We ran HSE06 on rhombohedral Zn₃Cd₄S₆Se (space group R3m) (-0.5% biaxial strain in the (0001) plane) (remark: without LO-TO splitting) and found that its ω_max(Γ) is 333 cm-1.